Computed values

AlSb, atomically thin sheet
functional: GGA-PBEsol
electron affinity: 4.64 eV

ZrSe2, atomically thin sheet, +1.5% in-plane uniaxial strain perpendicular to the shortest lattice vector
functional: r²SCAN
electron affinity: 5.15 eV

GeTe, sheet, +0.5% biaxial strain in its plane
functional: GGA-PBEsol
electron affinity: 3.46 eV

PbS, atomically thin sheet
functional: HSE
electron affinity: 2.50 eV

VS2, atomically thin sheet
functional: r²SCAN
remark: doubtful
electron affinity: 5.64 eV

GaN, sheet
functional: PBE0@PBE
electron affinity: 2.42 eV

ordered Sc2S1.5Se1.5, atomically thin sheet
functional: HSE
electron affinity: 4.60 eV

ordered GaSe0.75S0.25, atomically thin sheet, in-plane εxx = εyy = +0.5%
functional: GGA-PBEsol
electron affinity: 3.89 eV